DFT results

Task: estimate the HSE result for an O atom (bonded to 2 Si at 1.62 Å with an angle of 132°; 3.3 Å from the defect's centre; 2.5 Å into the amorphous SiO2 from the interface) at a Si dangling bond (backed by three Si, a centre of the Pb family) with added F (charge 0; 0.1 Å into the Si from the interface) in a stack of SiO₂ film on the Si(110) substrate (remark: one small model of the interface).
Answer: oxygen partial atomic charge (IAO scheme, ground state) -0.91 e

Q: What does HSE give for an O atom (bonded to 1 W at 1.77 Å and 1 In at 2.19 Å with an angle of 147°; bonded to the added W; 0.6 Å into the bixbyite In2O3 from the interface) at W on In's site with added H (charge +3; spin moment 1 μB; at the interface) in a stack of amorphous Al₂O₃ on the (001) surface of bixbyite In₂O₃ (remark: one small model of the interface; includes a wider rearrangement of the stack)?
A: The oxygen partial atomic charge (IAO scheme, ground state) is -0.65 e.

Q: What does HSE give for an O atom (bonded to 2 Si at 1.70 to 1.73 Å and 1 Zr at 2.27 Å; 3.7 Å from the defect's centre; 0.1 Å into the amorphous Hf0.5Zr0.5O2 from the interface) at an O vacancy (charge +2; 3.1 Å into the amorphous SiO2 from the interface) in a stack of amorphous Hf0.5Zr0.5O2 on amorphous SiO2 (remark: one small model of the interface; includes a wider rearrangement of the stack)?
A: The oxygen partial atomic charge (IAO scheme, ground state) is -0.89 e.

Task: estimate the HSE result for an O atom (bonded to 1 Zn at 1.90 Å and 2 In at 1.99 to 2.08 Å; 2.9 Å from the defect's centre; 1.5 Å into the amorphous In3GaZn2O8 from the interface) at an O vacancy with added 2 H (charge +4; 2.3 Å into the amorphous In3GaZn2O8 from the interface) in a stack of a-Al₂O₃/a-In₃GaZn₂O₈ stack (remark: one small model of the interface; includes a wider rearrangement of the stack; an unsure alignment; the passivant doesn't stay bonded at the defect; the defect has rebonded away from its first site).
Answer: oxygen partial atomic charge (IAO scheme, ground state) -0.99 e

Task: estimate the HSE result for an O atom (bonded to 2 Si at 1.64 to 1.70 Å with an angle of 152°; 2.5 Å from the defect's centre; 2.7 Å into the amorphous Si4O5N2 from the interface) at an O vacancy with added F (charge +1; 0.3 Å into the amorphous Si4O5N2 from the interface) in a stack of Si4O5N2 on Si(001) (remark: one small model of the interface).
Answer: oxygen partial atomic charge (IAO scheme, ground state) -0.89 e

Task: estimate the HSE result for an O atom (bonded to 1 O at 1.30 Å and 1 Al at 1.88 Å with an angle of 109°; bonded to the added O; 3.2 Å into the amorphous Al2O3 from the interface) at interstitial O (charge +1; spin moment 1 μB; 2.2 Å into the amorphous Al2O3 from the interface) in a stack of a-Al₂O₃/a-InGa₃Zn₂O₈ stack (remark: one small model of the interface; includes a wider rearrangement of the stack).
Answer: oxygen partial atomic charge (IAO scheme, ground state) -0.26 e

Q: What does HSE give for an O atom (bonded to 2 Ge at 1.75 to 1.87 Å with an angle of 106°; 2.2 Å from the defect's centre; 2.0 Å into the amorphous GeO2 from the interface) at interstitial H (charge -1; 0.1 Å into the amorphous GeO2 from the interface) in a stack of GeO₂ film on the Ge(001) substrate (remark: one small model of the interface; includes a wider rearrangement of the stack; atoms move off their sites)?
A: The oxygen partial atomic charge (IAO scheme, ground state) is -0.86 e.

Task: estimate the HSE result for an O atom (bonded to 2 Hf at 1.90 to 1.94 Å with an angle of 137°; 2.7 Å from the defect's centre; 0.9 Å into the monoclinic HfO2 from the interface) at an O vacancy (charge 0; 3.5 Å into the monoclinic HfO2 from the interface) in a stack of HfO₂ (monoclinic, (001) orientation) on SiO₂ (amorphous) (remark: one small model of the interface).
Answer: oxygen partial atomic charge (IAO scheme, ground state) -0.67 e

Task: estimate the HSE result for an O atom (bonded to 2 Si at 1.62 to 1.69 Å with an angle of 158°; 2.4 Å from the defect's centre; 2.2 Å into the amorphous SiO2 from the SiO2/Hf0.5Zr0.5O2 interface nearest the channel's lower face) at an O vacancy (charge 0; 0.1 Å into the amorphous Hf0.5Zr0.5O2 from the SiO2/Hf0.5Zr0.5O2 interface nearest the channel's lower face) in a stack of Hf₀.₅Zr₀.₅O₂/SiO₂/Si(001) (remark: one small model of the interface).
Answer: oxygen partial atomic charge (IAO scheme, ground state) -0.91 e

Task: estimate the HSE result for an O atom (bonded to 2 Si at 1.62 to 1.64 Å with an angle of 149°; 2.0 Å from the defect's centre; at the Si/SiO2 interface at the channel's lower face) at a Si dangling bond (backed by two Si and one O) with added F (charge 0; 0.1 Å into the amorphous SiO2 from the Si/SiO2 interface at the channel's lower face) in a stack of HfO₂/SiO₂/Si(001) (remark: one small model of the interface).
Answer: oxygen partial atomic charge (IAO scheme, ground state) -0.90 e

Q: What does HSE give for an O atom (bonded to 2 Al at 1.68 to 1.74 Å with an angle of 125°; 2.1 Å from the defect's centre; 1.7 Å into the amorphous Al2O3 from the interface) at an O vacancy (charge +2; 0.5 Å into the amorphous Al2O3 from the interface) in a stack of a-Al₂O₃/a-SiO₂ stack (remark: one small model of the interface; includes a wider rearrangement of the stack)?
A: The oxygen partial atomic charge (IAO scheme, ground state) is -0.94 e.